* Sn2Na (space group Fd-3m, cubic): LAK (remark: doubtful) density of states within about 0.4 eV of the Fermi level 0.537 states/eV per atom
* Ni8CoFe2Mn (space group C2/m, monoclinic), +1% uniaxial strain along [100]: GGA-PBE density of states within about 0.4 eV of the Fermi level 0.874 states/eV per atom, spin polarisation near the Fermi level -39.08 %, largest spin moment on one atom 3.206 μB, energy relative to the unstrained cell 0.884 meV/atom, uniaxial stress, positive in tension 2.524 GPa
* Ti2NbHfO8 (space group Cmm2, orthorhombic), +4.5% shear strain between [100] and [001]: GGA-PBEsol (remark: doubtful) density of states within about 0.4 eV of the Fermi level 0.346 states/eV per atom, spin polarisation near the Fermi level 37.97 %
* Nb5TaAs6 (space group P-6m2, hexagonal): GGA-PBEsol density of states within about 0.4 eV of the Fermi level 0.263 states/eV per atom
* ordered Mg0.5Zn0.5 (space group P6_3/mmc, hexagonal), +2% biaxial strain in the (0001) plane: GGA-PBEsol density of states within about 0.4 eV of the Fermi level 0.310 states/eV per atom, mean in-plane stress, positive in tension 1.893 GPa
* BeInN (space group Cmce, orthorhombic): WC density of states within about 0.4 eV of the Fermi level 0.097 states/eV per atom
* Sc2YN3 (space group P-3m1, trigonal), +1% biaxial strain in the (0001) plane, other dimensions held: GGA-PBEsol density of states within about 0.4 eV of the Fermi level 0.041 states/eV per atom, energy relative to the unstrained cell 3.423 meV/atom, mean in-plane stress, positive in tension 4.644 GPa
* NbHfO4 (space group P2_12_12, orthorhombic), on the lattice of HfTiO4: GGA-PBEsol density of states within about 0.4 eV of the Fermi level 0.516 states/eV per atom